Task: estimate the r²SCAN+rVV10 result for triclinic C₁₆H₁₀S₂ in #2.
Answer: stiffness matrix element C44 5.1 GPa, stiffness matrix element C55 10.0 GPa, stiffness matrix element C66 2.8 GPa, stiffness matrix element C14 -0.9 GPa, stiffness matrix element C15 2.8 GPa and stiffness matrix element C16 0.1 GPa

Q: What does HSE give for CsBa2Co2F11 in I-4m2?
A: The max abs(m) in Co atomic spheres is 3.19 Bohr magnetons and the max abs(m) in F atomic spheres is 0.11 Bohr magnetons.

Task: estimate the r²SCAN result for Cu4Au5Ga2 in C2/m.
Answer: reflectivity (450 nm) 59 %, reflectivity (550 nm) 64 %, reflectivity (633 nm) 74 % and reflectivity (650 nm) 76 %

Q: What does r²SCAN give for hexagonal ZnGa₃Al₃ in #176?
A: The V/N is 16.6 A^3/atom.

Task: estimate the r²SCAN result for VFe3Pt4 in Pmma.
Answer: principal EFG component V_zz at the V site -1.85 ×10²¹ V/m², EFG asymmetry parameter η at the V site 0.19, V quadrupolar coupling constant C_Q (absolute value) 2.32 MHz and frequency of the uppermost V NQR line 0.496 MHz

Task: estimate the r²SCAN result for cubic K₃AlF₆ in #225.
Answer: average Bader charge of K 0.90 e, average Bader charge of Al 2.63 e and average Bader charge of F -0.89 e

Q: What does r²SCAN give for tetragonal Sr₂NiCu₃Ge₄ in #115?
A: The plasma frequency is 5.17 eV, the v_F,rms is 6.56 ×10⁵ m/s, the resistivity–mean free path product (ρλ) is 12.9 ×10⁻¹⁶ Ω m², the lowest Drude plasma frequency is 2.71 eV, the maximum plasma frequency is 6.03 eV and the ρλ along the most favorable axis is 9.69 ×10⁻¹⁶ Ω m².

Task: estimate the r²SCAN result for monoclinic Na₂CaPd₂O₆ in #12.
Answer: energy above hull (E_hull) 44 meV atom⁻¹, cohesive energy (E_coh) 4.09 eV/atom and density 4.74 g/cc

Q: What does r²SCAN+rVV10 shifted to the HSE06 gap give for monoclinic K₂Na₂P₂S₆ in #12?
A: The photon energy hν at the 1 per micron onset of direct absorption is 4.66 eV, the computed absorption onset relative to the band gap is 0.54 eV, the photon energy hν at the 10 per micron onset of direct absorption is 4.94 eV, the direct-transition absorption coefficient α(589 nm) is 0.00 per μm and the ideal solar cell efficiency for a 0.5 μm thick absorber with direct absorption only is 0.0 %.

Task: estimate the r²SCAN+rVV10 result for Ba2BiSb2 in Immm.
Answer: 5d-projected local density of states at the Fermi level per eV per barium atom 0.21, 6s-projected local density of states at the Fermi level per eV per bismuth atom 0.031, 6p-projected local density of states at the Fermi level per eV per bismuth atom 0.58, 5s-projected local density of states at the Fermi level per eV per antimony atom 0.060 and 5p-projected local density of states at the Fermi level per eV per antimony atom 0.45

Task: estimate the r²SCAN+rVV10 result for trigonal Sn₄AsTe₇ in #164.
Answer: g(E_F) 0.39 per eV per atom

Q: What does r²SCAN+U give for Mn(VO)2(PO4)2 in P21/c?
A: The V/N is 11.7 A^3/atom.

Q: What does r²SCAN shifted to the HSE06 gap give for orthorhombic Hg₂Zn₂O₂(SO₄)₂·H₂O in #57?
A: The photon energy hν at the 1 per micron onset of direct absorption is 4.72 eV, the computed absorption onset relative to the band gap is 0.74 eV, the photon energy hν at the 10 per micron onset of direct absorption is 5.84 eV, the direct-transition absorption coefficient α(589 nm) is 0.00 per μm and the ideal solar cell efficiency for a 0.5 μm thick absorber with direct absorption only is 0.0 %.

Task: estimate the r²SCAN result for tetragonal MgRuNbO₆ in #102.
Answer: G 87.3 GPa, modulus of elasticity in tension 227 GPa, ν 0.30, density 5.24 g/cc, modulus of hydrostatic compression 186 GPa and universal anisotropic index 1.8

Q: What does r²SCAN give for Sr2FeN2 in C2/m?
A: The site-averaged Fe spin moment (incl. induced contributions) is 3.2 Bohr magnetons.

Task: estimate the r²SCAN result for Ca3Ni4Cu2 in C2/m.
Answer: formation energy per atom -0.10 eV/atom

Q: What does r²SCAN give for tetragonal SrCuAs in #109?
A: The V/N is 22.3 A^3/atom.

Task: estimate the r²SCAN result for trigonal V₈Zn₂C₃N₃ in #164.
Answer: resistivity–mean free path product along the worst axis 162 ×10⁻¹⁶ Ω m²

Q: What does r²SCAN give for orthorhombic Pt₂NbGe in #51?
A: The electron occupation of the 5d subshell per platinum atom is 8.9, the Pt 5d-band center vs. E_F (occupied states) is -3.98 eV, the electron occupation of the 4d subshell per niobium atom is 4.2, the Nb 4d-band center vs. E_F (occupied states) is -3.12 eV, the electron occupation of the 4s subshell per germanium atom is 1.4 and the Ge 4s-band center vs. E_F (occupied states) is -9.10 eV.

Task: estimate the r²SCAN+U result for triclinic Ni₃(AsO₄)₂ in #2.
Answer: magnetic moment per atom 0.00 μB/atom

Task: estimate the r²SCAN result for Fe4NiRh3 in I4/mmm.
Answer: local magnetic moment on Fe 3.35 Bohr magnetons and local magnetic moment on Ni 0.90 Bohr magnetons

Task: estimate the r²SCAN+rVV10 result for monoclinic CrP₂S₇ in #5.
Answer: magnetic moment per atom 0.20 μB/atom

Q: What does r²SCAN give for hexagonal YScPd₄Al₂ in #187?
A: The bulk modulus K is 121 GPa.

Task: estimate the r²SCAN+U result for rhombohedral MnWF₆ in #148.
Answer: principal EFG component V_zz at the Mn site -0.91 ×10²¹ V/m², EFG asymmetry parameter η at the Mn site 0.00, Mn quadrupolar coupling constant C_Q (absolute value) 7.25 MHz, frequency of the uppermost Mn NQR line 2.17 MHz, principal EFG component V_zz at the W site 32.1 ×10²¹ V/m² and EFG asymmetry parameter η at the W site 0.00